Computed values

compound	symmetry	method	remark	result	measured
Co3TeO5	P3121	r2SCAN+U+rVV10	-	theoretical lowest direct bandgap 3.00 eV	-
Au2ZrOSe4	P21/m	r2SCAN+rVV10	-	theoretical lowest direct bandgap 0.56 eV	-
MgZrN2	R-3m	HSE	-	theoretical lowest direct bandgap 3.21 eV; crystal density 5.24 g/cm^3; energy relative to the most stable decomposition products 10 meV/atom	-
Fe3NS2	P1	r²SCAN	-	theoretical lowest direct bandgap 0.19 eV	-
emplectite BiCuS2	-	r2SCANh	-	theoretical lowest direct bandgap 1.50 eV; crystal density 6.36 g/cm^3; energy relative to the most stable decomposition products -9 meV/atom	band gap 1.65 eV, density 6.38 g/cm³ (emplectite, 298 K)
DyAl2PBr6	Cm	r2SCAN+rVV10	4f levels left out	theoretical lowest direct bandgap 1.56 eV	-
BiRuO5	P-1	r2SCAN+rVV10	-	theoretical lowest direct bandgap 0.26 eV	-
BiMg3O5	P-1	r2SCAN+rVV10	-	theoretical lowest direct bandgap 1.22 eV	-
PdS2O7	Cmcm	HSE	-	theoretical lowest direct bandgap 2.55 eV; theoretical Eg (with SOC) 2.55 eV	-
Ag2FeSbC2O4F12	Cm	HSE	-	theoretical lowest direct bandgap 2.70 eV	-
Rb3K11(Se3)(PO4)4	P1	HSE	-	theoretical lowest direct bandgap 2.28 eV; theoretical Eg (with SOC) 2.10 eV	-
Ba3La2Sb4	P21/c	r²SCAN	-	theoretical lowest direct bandgap 0.57 eV	-
Ni7Mn23O40	P-1	r2SCAN+U	-	theoretical lowest direct bandgap 0.35 eV	-
AgZnInSe3	Cm	HSE	-	theoretical lowest direct bandgap 0.95 eV	-
Mn3As2	Ibam	r2SCAN+rVV10	-	theoretical lowest direct bandgap 1.00 eV	-
Be3(BO3)(CO3)(OH)	P1	HSE	-	theoretical lowest direct bandgap 7.57 eV; crystal density 2.33 g/cm^3; energy relative to the most stable decomposition products 39 meV/atom	-
Cr2SiO4	Fddd	r2SCAN+U	-	theoretical lowest direct bandgap 2.70 eV	-
IrSiO4	Cmcm	r²SCAN	-	theoretical lowest direct bandgap 0.16 eV	-
TiTaO3	P1	r2SCAN+U	-	theoretical lowest direct bandgap 0.60 eV	-
Ga2RuO7	P-1	r2SCAN+rVV10	-	theoretical lowest direct bandgap 0.47 eV	-
ScMo2(BO3)3	P-3c1	r2SCAN+U	-	theoretical lowest direct bandgap 3.55 eV	-
Re3Se4F	C2/m	HSE	-	theoretical lowest direct bandgap 2.26 eV; theoretical Eg (with SOC) 2.03 eV	-
SrGeO2	Pnma	r²SCAN	-	theoretical lowest direct bandgap 1.23 eV	-
K3MoN3	Cmcm	HSE	-	theoretical lowest direct bandgap 2.20 eV	-